A sheet of VSnSe2S2 was studied in MACE-MPA-0 (machine-learned potential) (remark: doubtful: the cell and its end members may not have kept one structure), where its enthalpy of mixing from the two-dimensional end members VSnSe4 and VSnS4 of the same structure type equals -2.708 meV/atom.